First-principles data

NbCr5RuPd (Pmm2); PET-OMat-S (machine-learned potential); ΔHf 0.16 eV/atom